[HSE06 at r2SCAN's lattice] diamond cubic Si, Mg_Si center, charge 0, C3v but nearly Td symmetry, atom: the defect's Mg, with 4 Si as neighbours: Einstein wavenumber ν̃_E in the stiffest direction with the remaining atoms held fixed (supercell of 64 sites, one k-point) = 302 cm^-1
[PBEsol at r2SCAN's lattice] 4H-SiC, N_C–V_C complex, 4H polytype, charge -1, Cs symmetry, atom: the defect's N, with 3 Si as neighbours: Einstein frequency along the stiffest axis (all other atoms fixed) = 698 cm^-1
[r²SCAN] monoclinic HfO2 in P21/c, C on O's site next to interstitial Cu, charge -1, at a 4-fold site of O, C1 symmetry, atom: the defect's C, with 1 Cu and 4 Hf as neighbours: Einstein frequency along the stiffest axis (all other atoms fixed) = 827 cm^-1, Einstein wavenumber along the intermediate principal axis (all other atoms fixed) = 727 cm^-1, Einstein wavenumber along the softest principal axis (all other atoms fixed) = 593 cm^-1